First-principles data

* extra O atom at an interstitial site near the amorphous HfO2/amorphous InGaZn4O7 interface, 4.0 Å from interface 2 in a-InGaZn4O7, bonded to 1 O for q = +2 and to 4 Zn for q = -2: HSE06 hybrid DFT (remark: one site in one model; not converged with the cell's size; this method missed its lab check) transition level above valence band of amorphous InGaZn4O7 (+2/+1) 1.10 eV, transition level below conduction band of amorphous InGaZn4O7 (+2/+1) 1.37 eV, transition level above valence band of amorphous HfO2 (+2/+1) 1.13 eV, transition level below conduction band of amorphous HfO2 (+2/+1) 4.42 eV, transition level above valence band of amorphous InGaZn4O7 (+1/0) 1.25 eV, transition level below conduction band of amorphous InGaZn4O7 (+1/0) 1.22 eV
* extra In atom at an interstitial site near the amorphous Al2O3/amorphous InGaZn4O7 interface, in a-InGaZn4O7, 1.6 Å from interface 2, nearest neighbours 5 O (q = +3) and 4 O + 1 Zn (q = +1): r2SCAN meta-GGA (remark: one site in one model; one charge is only metastable; the glass itself may hold the carrier; includes a wider rearrangement of the stack; the defect moves or rebonds away from this site; not converged with the cell's size; its depth differs with its charge; the same calculation in HSE06 missed its lab check) transition level above valence band of amorphous InGaZn4O7 (+3/+2) 1.93 eV, transition level above valence band of amorphous InGaZn4O7 (+3/+1) 1.65 eV